HSE06 gives O_i near the a-HfO2/a-InGaZn4O7 interface (3.1 Å into the amorphous InGaZn4O7 from interface 1, bonded to 1 Ga + 1 In + 2 Zn at charge 0, bonded to 1 Ga + 1 In + 2 Zn at charge -2) (remark: one site in one model; shallow levels aren't counted; includes a wider rearrangement of the stack) a lowest-formation-energy charge state with the Fermi level at the valence band edge of amorphous InGaZn4O7 of 0.00 e and a q(EF = E_CBM), a-InGaZn4O7 of -2 e. HISS predicts that near-interfacial V_O in an amorphous Al2O3/InGaZn4O7 bilayer, both layers amorphous (5.0 Å into the amorphous InGaZn4O7 from interface 2, at a site bonded to 1 Ga + 3 In + 1 Zn) (remark: one site in one model; shallow levels aren't counted; a lower structure may be missing) has a lowest-formation-energy charge state with the Fermi level at the valence band edge of amorphous InGaZn4O7 of 2 e and a q(EF = E_CBM), a-InGaZn4O7 of 0.00 e.